Relaxed structures from a DFT study of Ni on Ga's site at the perfect screw dislocation in GaAs (F-43m)

They can include metastable forms and reference structures, such as a clean host or a free molecule. Learned potentials proposed many of the starting structures, and made any amorphous part.

The defect in the dipole's cell (As288Ga287Ni, charge +2), relaxed in r2SCAN:
576
Lattice="21.2493 -19.6576 2.0034 20.655 19.6576 -2.0062 0 0 16.0337" pbc="T T T"
Ga 30.11 10.236 -0.988
As 27.784 9.453 -0.769
Ga 13.836 6.895 -0.673
As 13.839 9.352 -0.744
As 25.473 6.181 -0.581
Ga 16.152 10.185 -0.596
Ga 23.123 10.26 -0.579
As 16.146 12.642 -0.558
Ga 25.429 13.554 -0.604
As 18.51 6.128 -0.506
Ga 20.82 6.967 -0.495
As 20.809 9.423 -0.535
As 23.113 12.717 -0.514
Ga 18.456 13.479 -0.475
Ga 18.539 3.676 -0.36
As 18.43 15.934 -0.324
Ga 20.732 16.784 -0.299
Ga 16.427 0.385 -0.04
Ga 40.717 0.403 0.026
As 20.655 19.234 -0.031
Ga 5.788 0.481 0.109
As 25.673 -3.69 0.406
Ga 14.12 -2.95 0.384
As 5.69 2.921 0.386
Ga 36.008 3.633 0.415
Ga 27.981 -2.896 0.519
As 33.686 2.79 0.559
Ga 8.006 3.694 0.623
As 11.851 -3.878 0.692
As 8.011 6.161 0.739
Ga 11.811 -6.293 0.767
As 30.396 -6.942 0.855
Ga 31.301 6.944 0.871
As 10.334 9.401 0.991
As 31.29 9.403 0.964
As 9.459 -6.967 1.11
Ga 28.97 3.669 1.142
As 28.977 6.142 1.149
Ga 10.33 6.939 1.07
Ga 32.693 -6.11 1.195
Ga 12.66 10.186 1.209
As 32.657 -3.601 1.275
As 12.727 2.787 1.333
Ga 26.617 10.273 1.272
As 15.015 6.097 1.375
Ga 24.303 6.994 1.431
As 17.32 9.384 1.424
As 24.297 9.451 1.408
As 26.616 12.736 1.352
Ga 14.97 13.463 1.428
Ga 7.039 -2.768 1.521
As 26.665 2.888 1.544
Ga 15.029 3.638 1.523
As 21.991 6.157 1.516
Ga 17.329 6.927 1.474
Ga 19.633 10.22 1.47
As 19.62 12.675 1.523
Ga 21.93 13.514 1.514
As 4.738 -3.642 1.579
Ga 35 -2.894 1.587
As 10.712 -0.565 1.662
As 19.713 2.854 1.68
Ga 22.014 3.702 1.656
As 21.894 15.968 1.677
As 34.832 -0.445 1.9
Ga 12.945 0.373 1.921
Ga 26.697 0.442 1.879
As 17.505 -0.447 2.028
As 24.41 -0.406 1.99
Ga 2.279 0.437 2.001
Ga 19.798 0.407 1.974
Ga 37.186 0.387 2.007
As 6.957 -0.333 2.094
As 20.008 -16.804 2.289
Ga 22.313 -15.954 2.306
As 22.197 -3.69 2.303
Ga 17.567 -2.9 2.281
Ga 24.499 -2.85 2.348
As 22.286 -13.5 2.447
As 19.923 -6.983 2.449
As 15.267 -3.747 2.406
As 37.173 2.826 2.378
Ga 4.536 3.727 2.407
Ga 17.638 -12.732 2.488
Ga 24.597 -12.667 2.522
As 17.625 -10.275 2.542
Ga 19.938 -9.44 2.497
Ga 15.278 -6.202 2.54
Ga 22.232 -6.147 2.458
As 15.321 -13.565 2.578
As 24.591 -10.209 2.556
As 26.902 -6.918 2.624
Ga 10.609 -2.911 2.611
Ga 26.904 -9.374 2.692
As 29.24 -3.652 2.661
As 9.177 3.014 2.725
Ga 32.533 3.634 2.7
Ga 12.967 -9.475 2.751
As 12.966 -7.026 2.768
Ga 29.233 -6.126 2.815
As 32.479 6.096 2.812
Ga 30.112 10.241 3.019
Ga 9.075 0.608 3.069
As 11.523 6.11 3.141
As 33.907 -7.013 3.192
Ga 8.287 -6.1 3.178
As 30.153 2.995 3.178
Ga 11.525 3.642 3.235
Ga 27.798 6.959 3.21
As 27.793 9.427 3.23
Ga 13.839 6.924 3.337
As 13.826 9.388 3.266
As 8.311 -3.63 3.357
Ga 31.538 -2.954 3.379
As 25.475 6.172 3.423
Ga 16.147 10.197 3.41
Ga 23.118 10.251 3.427
As 16.135 12.656 3.446
Ga 25.423 13.546 3.395
As 18.502 6.117 3.501
Ga 20.813 6.959 3.512
As 20.804 9.415 3.472
As 23.109 12.708 3.491
Ga 18.448 13.488 3.534
As 36.203 -3.736 3.564
Ga 3.541 -2.836 3.642
As 16.217 2.816 3.587
Ga 18.527 3.661 3.648
Ga 25.489 3.72 3.553
Ga 38.511 -2.897 3.694
As 23.187 2.882 3.677
As 18.416 15.944 3.685
Ga 20.72 16.792 3.713
Ga 29.852 0.727 3.825
As 38.44 -0.446 3.944
As 3.384 -0.396 3.989
As 20.971 -0.424 3.995
As 27.768 -0.409 4.008
Ga 16.263 0.377 3.972
Ga 23.252 0.435 3.961
Ga 40.739 0.405 3.997
As 20.631 19.241 3.991
As 13.937 -0.479 4.071
Ga 5.652 0.438 4.072
Ga 33.915 0.408 4.078
As 23.482 -16.772 4.287
Ga 18.833 -15.993 4.323
As 18.732 -3.724 4.3
Ga 21.031 -2.874 4.275
Ga 18.758 -6.179 4.447
As 25.68 -3.657 4.423
Ga 14.074 -2.923 4.391
As 5.712 2.906 4.396
Ga 36.004 3.648 4.446
As 18.806 -13.538 4.472
As 25.763 -13.477 4.533
Ga 21.118 -12.698 4.459
As 21.105 -10.241 4.504
Ga 23.419 -9.407 4.544
As 16.45 -7.018 4.53
As 23.404 -6.948 4.488
As 31.717 -0.62 4.486
Ga 14.153 -12.759 4.629
Ga 16.458 -9.473 4.562
Ga 25.717 -6.119 4.586
Ga 28 -2.861 4.55
As 33.693 2.808 4.633
Ga 28.077 -12.661 4.707
As 14.145 -10.309 4.705
As 28.075 -10.208 4.718
As 11.741 -3.661 4.677
Ga 7.999 3.831 4.684
Ga 11.756 -6.146 4.768
As 7.989 6.253 4.764
As 30.41 -6.982 4.875
Ga 31.296 6.938 4.884
Ga 30.402 -9.437 4.95
As 10.339 9.408 5.006
As 31.288 9.398 4.967
As 9.448 -6.952 5.124
Ga 10.335 6.95 5.078
Ga 32.762 -6.309 5.207
As 28.968 6.164 5.201
As 32.803 -3.889 5.298
Ga 28.933 3.715 5.323
Ga 12.664 10.182 5.259
Ga 26.608 10.269 5.264
As 12.722 2.738 5.372
As 15.009 6.082 5.381
Ga 24.299 6.987 5.44
As 17.317 9.382 5.428
As 24.293 9.443 5.412
As 26.601 12.726 5.354
Ga 7.057 -2.811 5.495
Ga 15.028 3.616 5.54
As 21.988 6.154 5.521
Ga 17.325 6.921 5.482
Ga 19.632 10.219 5.476
As 19.621 12.678 5.527
Ga 14.977 13.448 5.456
Ga 21.935 13.519 5.519
As 4.742 -3.658 5.579
Ga 35.076 -2.95 5.598
As 26.628 2.913 5.585
Ga 9.039 0.555 5.675
As 19.711 2.853 5.684
Ga 22.013 3.701 5.664
As 21.903 15.976 5.679
As 35.143 -0.498 5.947
Ga 19.785 0.404 5.948
As 17.502 -0.456 5.973
As 6.829 -0.39 6.024
As 24.37 -0.397 6.021
Ga 2.273 0.437 6.045
Ga 37.387 0.384 6.022
Ga 26.634 0.482 5.973
Ga 12.852 0.332 6.136
As 20.01 -16.806 6.293
Ga 22.313 -15.96 6.308
As 22.195 -3.688 6.318
Ga 17.556 -2.905 6.275
As 15.258 -3.757 6.386
Ga 24.495 -2.841 6.37
As 37.203 2.818 6.381
Ga 4.534 3.727 6.389
As 22.289 -13.505 6.453
Ga 17.637 -12.727 6.5
Ga 24.6 -12.668 6.531
Ga 19.937 -9.438 6.508
As 19.921 -6.982 6.463
Ga 15.274 -6.211 6.534
Ga 22.231 -6.145 6.47
As 15.322 -13.558 6.603
As 17.623 -10.272 6.556
As 24.588 -10.213 6.563
As 26.894 -6.941 6.627
Ga 12.961 -9.479 6.724
Ga 26.906 -9.399 6.694
As 12.956 -7.025 6.715
As 29.228 -3.687 6.654
As 9.172 2.868 6.658
Ga 29.217 -6.146 6.811
Ga 10.608 -3.013 6.823
Ga 32.436 3.649 6.764
As 32.465 6.11 6.833
As 31.681 -0.644 7.017
Ga 30.108 10.236 7.026
As 10.697 -0.588 7.084
As 11.509 6.101 7.146
Ga 8.266 -6.11 7.195
Ga 31.573 -3.071 7.211
Ga 11.481 3.639 7.211
Ga 27.768 7.021 7.221
As 27.777 9.465 7.235
As 33.91 -7.023 7.279
As 30.128 2.844 7.271
Ga 13.837 6.896 7.348
As 13.837 9.352 7.283
As 8.269 -3.652 7.395
As 25.464 6.184 7.439
Ga 16.152 10.182 7.423
Ga 23.123 10.257 7.435
Ga 25.428 13.553 7.404
As 18.511 6.128 7.51
Ga 20.822 6.965 7.522
As 20.809 9.421 7.479
As 16.145 12.639 7.463
As 23.112 12.716 7.5
Ga 18.455 13.478 7.545
As 36.211 -3.755 7.613
Ga 3.554 -2.826 7.643
As 16.244 2.822 7.604
Ga 25.471 3.734 7.603
Ga 38.511 -2.905 7.722
As 23.17 2.889 7.694
Ga 18.543 3.674 7.659
As 18.428 15.933 7.699
Ga 20.73 16.784 7.721
Ga 33.838 0.334 7.888
As 38.453 -0.457 8.023
As 3.478 -0.382 8.003
As 20.912 -0.42 8.008
As 27.772 -0.4 7.996
Ga 16.433 0.386 7.977
Ga 23.194 0.441 7.979
Ga 40.734 0.404 8.041
As 20.651 19.234 7.994
As 14.191 -0.499 8.059
Ga 5.784 0.481 8.126
As 23.477 -16.769 8.298
Ga 18.846 -15.984 8.333
As 18.714 -3.718 8.306
Ga 21.013 -2.87 8.281
Ga 29.981 0.551 8.328
As 25.686 -3.665 8.426
Ga 14.12 -2.95 8.401
As 5.689 2.922 8.403
Ga 35.991 3.621 8.434
As 18.813 -13.533 8.479
As 25.767 -13.474 8.544
Ga 21.123 -12.695 8.465
As 21.108 -10.241 8.511
As 16.436 -7.011 8.539
As 23.406 -6.95 8.496
Ga 18.747 -6.175 8.455
Ga 27.994 -2.821 8.529
Ga 14.137 -12.74 8.644
Ga 16.447 -9.467 8.573
Ga 23.42 -9.406 8.553
Ga 25.719 -6.121 8.59
As 33.683 2.744 8.597
Ga 8.005 3.694 8.64
As 14.125 -10.279 8.714
As 28.077 -10.187 8.743
As 11.851 -3.878 8.708
Ga 28.073 -12.637 8.751
Ga 11.81 -6.293 8.783
As 8.011 6.16 8.757
As 30.404 -6.959 8.88
Ga 31.29 6.967 8.898
Ga 30.409 -9.423 8.963
As 10.336 9.398 9.013
As 31.293 9.422 8.982
As 9.458 -6.967 9.123
Ga 10.331 6.936 9.089
Ga 32.713 -6.166 9.238
Ga 28.95 3.83 9.244
As 28.946 6.252 9.191
Ga 12.661 10.182 9.245
As 32.703 -3.685 9.345
Ga 26.612 10.288 9.282
As 12.729 2.788 9.351
As 15.018 6.097 9.395
As 17.322 9.383 9.443
As 24.296 9.456 9.425
As 26.615 12.747 9.363
Ga 7.038 -2.767 9.536
Ga 15.031 3.638 9.542
As 21.991 6.159 9.536
Ga 17.332 6.926 9.492
Ga 24.301 6.999 9.456
Ga 19.635 10.218 9.487
As 19.621 12.675 9.542
Ga 14.974 13.453 9.457
Ga 21.932 13.513 9.531
As 4.737 -3.642 9.592
Ga 35.032 -2.928 9.612
As 26.667 2.906 9.582
As 10.714 -0.564 9.676
As 19.714 2.855 9.703
Ga 22.015 3.704 9.687
As 21.894 15.967 9.696
As 34.908 -0.482 9.94
Ga 12.948 0.373 9.938
Ga 26.604 0.44 9.946
As 24.338 -0.395 10.017
Ga 2.276 0.436 10.022
Ga 19.794 0.409 10.01
Ga 37.229 0.379 10.028
As 17.503 -0.447 10.053
As 6.955 -0.332 10.11
As 20.016 -16.804 10.304
Ga 22.317 -15.952 10.322
As 22.188 -3.69 10.316
Ga 17.567 -2.899 10.301
As 15.267 -3.745 10.423
Ga 24.485 -2.837 10.361
As 37.185 2.823 10.386
Ga 4.536 3.729 10.424
As 22.29 -13.497 10.463
Ga 17.633 -12.737 10.504
Ga 24.6 -12.663 10.538
Ga 19.935 -9.442 10.513
As 19.92 -6.985 10.465
Ga 22.228 -6.145 10.473
As 15.317 -13.575 10.598
As 17.621 -10.279 10.559
As 24.595 -10.203 10.572
As 26.908 -6.907 10.637
Ga 15.278 -6.199 10.557
As 29.259 -3.626 10.65
Ga 10.611 -2.909 10.627
Ga 26.907 -9.364 10.707
As 9.177 3.014 10.742
Ga 32.489 3.659 10.718
Ga 12.968 -9.467 10.767
As 12.968 -7.019 10.785
Ga 29.236 -6.099 10.818
As 32.488 6.12 10.825
Ga 30.026 0.624 10.9
Ga 30.114 10.263 11.035
Ga 9.075 0.608 11.084
As 33.908 -7.018 11.248
Ga 8.288 -6.095 11.191
As 30.142 3.033 11.189
As 11.524 6.109 11.16
Ga 27.777 7.033 11.241
Ga 11.525 3.641 11.253
As 13.829 9.385 11.294
As 27.784 9.481 11.256
As 8.313 -3.625 11.371
Ga 31.553 -2.889 11.38
As 25.475 6.187 11.449
Ga 13.84 6.921 11.359
Ga 16.15 10.194 11.432
Ga 23.12 10.254 11.447
Ga 25.426 13.545 11.414
As 18.504 6.118 11.52
Ga 20.815 6.96 11.532
As 20.807 9.416 11.49
As 16.138 12.652 11.473
As 23.111 12.71 11.509
As 36.204 -3.75 11.605
As 16.219 2.816 11.606
Ga 25.504 3.729 11.581
Ga 18.45 13.486 11.554
Ga 38.507 -2.902 11.723
Ga 3.541 -2.838 11.659
As 23.198 2.891 11.707
Ga 18.528 3.662 11.67
As 18.416 15.942 11.71
Ga 20.72 16.79 11.734
As 27.926 -0.324 11.91
As 38.432 -0.45 11.987
As 3.384 -0.397 12.008
As 20.98 -0.415 12.034
Ga 16.265 0.378 11.995
Ga 23.264 0.444 12.017
Ga 40.732 0.402 12.028
As 20.628 19.24 12.016
As 13.938 -0.476 12.091
Ga 5.651 0.438 12.09
Ga 33.899 0.379 12.072
As 23.483 -16.772 12.305
Ga 18.839 -15.992 12.335
As 18.738 -3.718 12.318
Ga 21.037 -2.867 12.295
As 31.659 -0.533 12.291
As 25.684 -3.638 12.42
Ga 14.077 -2.919 12.409
As 5.711 2.907 12.413
Ga 36.018 3.657 12.445
As 18.81 -13.536 12.486
As 25.764 -13.474 12.549
Ga 21.121 -12.695 12.474
As 21.108 -10.237 12.519
As 16.454 -7.011 12.546
As 23.41 -6.94 12.501
Ga 18.762 -6.173 12.464
Ga 27.978 -2.762 12.478
Ga 14.157 -12.745 12.644
Ga 16.463 -9.465 12.579
Ga 23.422 -9.4 12.559
Ga 25.722 -6.1 12.594
As 33.719 2.812 12.606
Ga 28.078 -12.656 12.722
As 14.151 -10.296 12.72
As 28.077 -10.203 12.732
As 11.743 -3.653 12.694
Ga 7.999 3.833 12.7
Ga 11.76 -6.136 12.783
As 7.989 6.256 12.78
As 30.406 -6.967 12.881
Ga 31.299 6.973 12.885
Ga 30.402 -9.426 12.964
As 10.337 9.416 13.02
As 31.296 9.426 12.98
As 9.451 -6.934 13.14
Ga 10.334 6.956 13.094
Ga 32.74 -6.256 13.241
As 28.97 6.218 13.198
As 32.759 -3.823 13.333
Ga 28.979 3.775 13.257
Ga 12.659 10.196 13.275
Ga 26.608 10.28 13.299
As 12.721 2.738 13.389
As 15.011 6.078 13.399
As 17.321 9.38 13.447
As 24.293 9.45 13.435
As 26.602 12.735 13.382
Ga 7.059 -2.81 13.511
As 21.989 6.159 13.543
Ga 17.325 6.92 13.5
Ga 24.3 6.994 13.459
Ga 19.635 10.219 13.494
As 19.626 12.677 13.545
Ga 14.972 13.458 13.475
Ga 21.938 13.518 13.537
As 4.745 -3.658 13.596
Ga 35.046 -2.946 13.623
As 26.69 2.918 13.591
Ga 15.027 3.613 13.558
Ga 9.039 0.556 13.69
As 19.714 2.855 13.705
Ga 22.016 3.705 13.683
As 21.908 15.975 13.696
As 17.508 -0.452 13.997
As 35.076 -0.5 13.987
As 6.831 -0.39 14.04
As 24.499 -0.364 14.033
Ga 19.792 0.406 13.978
Ga 26.843 0.469 13.952
Ga 2.272 0.436 14.066
Ga 37.337 0.381 14.056
Ga 12.849 0.333 14.154
As 20.009 -16.807 14.309
Ga 22.312 -15.961 14.325
As 22.216 -3.673 14.332
Ga 17.562 -2.9 14.294
As 15.263 -3.75 14.403
Ga 24.518 -2.814 14.374
As 37.198 2.821 14.393
Ga 4.533 3.727 14.406
As 22.29 -13.505 14.469
Ga 17.646 -12.719 14.513
Ga 24.6 -12.667 14.547
Ga 19.944 -9.43 14.524
As 19.931 -6.972 14.478
Ga 22.242 -6.133 14.484
As 15.334 -13.547 14.612
As 17.632 -10.264 14.571
As 24.589 -10.211 14.579
As 26.893 -6.935 14.636
Ga 15.28 -6.202 14.551
As 29.186 -3.667 14.619
Ga 12.97 -9.462 14.738
Ga 26.906 -9.394 14.708
As 12.962 -7.011 14.73
As 9.171 2.869 14.673
Ga 32.554 3.739 14.7
Ga 29.212 -6.128 14.813
Ga 10.608 -3.011 14.841
As 32.502 6.174 14.828
As 31.459 -0.417 14.881
As 10.695 -0.587 15.102
As 30.274 2.918 15.11
Ga 8.267 -6.106 15.216
Ga 31.464 -2.895 15.179
Ga 11.479 3.641 15.227
As 11.507 6.104 15.16
Ga 27.785 7.003 15.238
As 33.901 -7.002 15.293
As 8.27 -3.649 15.414
Ni 29.694 0.801 15.509
As 36.194 -3.745 15.634
As 16.242 2.821 15.62
Ga 25.488 3.726 15.574
Ga 38.498 -2.903 15.741
Ga 3.558 -2.828 15.661
As 23.186 2.887 15.705
Ga 33.7 0.393 15.877
As 27.956 -0.487 16.045
As 38.428 -0.455 16.045
As 3.483 -0.383 16.02
As 20.958 -0.412 16.022
Ga 23.261 0.436 15.974
As 14.187 -0.5 16.076
As 23.475 -16.769 16.317
Ga 18.844 -15.986 16.348
As 18.728 -3.709 16.323
Ga 21.03 -2.863 16.296
As 18.812 -13.534 16.495
Ga 21.122 -12.698 16.481
As 21.107 -10.243 16.527
As 23.402 -6.958 16.513
Ga 18.758 -6.165 16.471
As 25.767 -13.473 16.561
Ga 16.462 -9.45 16.588
Ga 23.418 -9.413 16.569
As 16.447 -6.997 16.556
Ga 25.714 -6.14 16.606
Ga 14.17 -12.702 16.651
As 14.142 -10.251 16.727
Ga 28.074 -12.634 16.767
As 28.076 -10.183 16.758
Ga 30.408 -9.412 16.977
